- AuGaS$_{2}$ (gold gallium sulfide) in I$\bar{4}$2d, tetragonal: DFT-PBEsol (remark: doubtful: two programs disagree under PBEsol) volume 20.7 Å3/atom
- W$_{3}$NbS$_{6}$Te$_{2}$ in Imm2, orthorhombic, in the unit cell of W$_{3}$VS$_{6}$Te$_{2}$: DFT-r2SCAN calculated electronic band gap 0.00 eV
- LuI$_{3}$O$_{9}$ in P2$_{1}$/c, monoclinic: DFT-r2SCAN B$_{0}$ 27 GPa
- HfTa4N4 in I4/m: PET-OMat-S (machine-learned potential) (remark: without LO-TO splitting) ω$_{max}$(Γ) 592 cm⁻¹
- C15 NbCo$_{2}$ in Fd$\bar{3}$m, cubic: DFT-r2SCAN ν$_{H}$ 0.283, longitudinal sound velocity v$_{l}$ (polycrystalline) 6.739 km s⁻¹, transverse sound velocity v$_{t}$ of the polycrystalline aggregate 3.704 km s⁻¹, θ$_{D}$ from elastic constants 531.3 K [experimental value: Debye temperature 495 K (MgCu2 type, calorimetric, extrapolated to 0 K)]
- intermetallic MnFe$_{4}$Ni$_{15}$ in P4/mmm, tetragonal: PET-OMat-S (machine-learned potential) formation enthalpy -0.09 eV/atom
- intermetallic FeRh$_{5}$Ni$_{2}$ in I4/mmm, tetragonal: DFT-PBEsol formation enthalpy 0.01 eV/atom
- KSiO$_{2}$H in Cmcm, orthorhombic: DFT-HSE06 (remark: doubtful: it relaxed to a cell whose proportions differ from the given one's by over 8%) calculated lowest direct bandgap 6.165 eV
- Fe2Sb3 in R-3c, +1.5% biaxial strain in the (0001) plane: rVV10 (remark: doubtful) m$_{L}$ (most magnetic element) 0.053 Bohr magnetons, energy difference ΔE with respect to the unstrained lattice 3.743 meV/atom, half-trace of the in-plane stress tensor (compression negative) 1.802 GPa
- ZrCo7 in P-6m2: MS-PBEl density of states N(E) averaged over approximately E$_{F}$ ± 0.2 eV 0.903 states/eV per atom, spin polarisation near the Fermi level -62.90 %, maximum site-projected spin moment 1.776 Bohr magnetons
- Ga3Se2S in P3m1: DFT-r2SCAN calculated electronic band gap 1.53 eV
- CTe$_{2}$ in P4$_{2}$/mnm, tetragonal: LAK hole effective mass (harmonic mean over directions) 0.469 mₑ
- KNaPuCl$_{6}$ (potassium sodium plutonium chloride) in Cm, monoclinic, +3% (001) biaxial strain, out-of-plane dimension fixed: DFT-PBEsol average nearest-neighbor distance ⟨d$_{NN}$⟩ 2.655 Å, minimum distance from K to its nearest neighbors 3.021 Å, longest K bond length in the first coordination shell 3.195 Å
- NaAgPbSe2 in P2/c: PET-OMat-S (machine-learned potential) volume 28.6 Å3/atom
- intermetallic Ir$_{3}$AgCu$_{2}$ in P3m1, trigonal: MACE-MPA-0 (machine-learned potential) B$_{0}$ 210 GPa
- Rb2PdPtO4 in #38: OFR2 (remark: doubtful: it includes the strain energy of another functional's geometry) formation enthalpy -0.96 eV/atom
- C$_{2}$HgN$_{2}$ in I$\bar{4}$2d, tetragonal, under 4 GPa: MN12-SX calculated lowest direct bandgap 6.150 eV
- SrCu$_{2}$O$_{2}$ (strontium copper oxide) in I4$_{1}$/amd, tetragonal, under biaxial strain of +0.5% in the (110) plane: GW (G₀W₀@r2SCAN) calculated electronic band gap 2.73 eV [experimental value: unstrained SrCu2O2 (I41/amd): band gap 3.3 eV (298 K)]
- InFeGaF$_{6}$ (indium iron gallium fluoride) in C2, monoclinic: DFT-PBEsol formation enthalpy -2.13 eV/atom
- SrPdFeAs$_{2}$ (strontium palladium iron arsenide) in F222, orthorhombic: PET-OMat-S (machine-learned potential) volume 20.1 Å3/atom
- ZrSc$_{3}$N$_{4}$ (zirconium scandium nitride) in Pm$\bar{3}$m, cubic: LAK volume 11.8 Å3/atom
- intermetallic LaPtAuPb$_{2}$ in P4/nmm, tetragonal: DFT (LDA) (remark: doubtful: it includes the strain energy of another functional's geometry) formation enthalpy -0.50 eV/atom
- Sr$_{4}$CuAuSb$_{2}$ (strontium copper gold antimonide) in P4/mmm, tetragonal: MN15 volume 30.8 Å3/atom
- Cd3Zn2Se3Te2 in Cm, -1.5% uniaxial strain along [100]: Stillinger-Weber (force field) energy difference ΔE with respect to the unstrained lattice 1.537 meV/atom, uniaxial normal stress (compression negative) -1.172 GPa
- Hf$_{9}$Cd$_{3}$CN$_{2}$ in P$\bar{3}$m1, trigonal: SevenNet-0 (machine-learned potential) (remark: without LO-TO splitting) ω$_{max}$(Γ) 569 cm⁻¹
- Co2PtNi in P4/mmm, -1.6% biaxial strain in the (001) plane: EAM (force field) energy difference ΔE with respect to the unstrained lattice 3.087 meV/atom, half-trace of the in-plane stress tensor (compression negative) -2.770 GPa
- intermetallic Ir$_{8}$Ni$_{3}$ in C2/m, monoclinic: DFT-r2SCAN minimum distance from Ni to its nearest neighbors 2.634 Å, longest Ni bond length in the first coordination shell 2.694 Å
- intermetallic CrGa in Pm$\bar{3}$m, cubic, [111] axis strained uniaxially by -1.6%: MS0 magnetic moment per atom 0.00 μ_B/atom
- Pb2NaCuS2F2 in P-4m2: DFT-r2SCAN volume 18.3 Å3/atom
- CaCo$_{2}$P$_{2}$ (calcium cobalt phosphide) in I4/mmm, tetragonal: DFT-HSE06 (remark: doubtful: it includes the strain energy of another functional's geometry) formation enthalpy -0.75 eV/atom
- intermetallic RuPt$_{4}$Zn in P4/mmm, tetragonal: DFT-PBEsol crystallographic density D$_{x}$ 18.24 g/cm3, average nearest-neighbor distance ⟨d$_{NN}$⟩ 2.664 Å, unit cell dimension a 2.753 Å, lattice parameter c 11.37 Å, average of the 12 shortest interatomic distances from the Ru site 2.705 Å
- intermetallic Nb$_{3}$Cr in P4/mmm, tetragonal: DFT-PBEsol (remark: without LO-TO splitting) ω$_{max}$(Γ) 274 cm⁻¹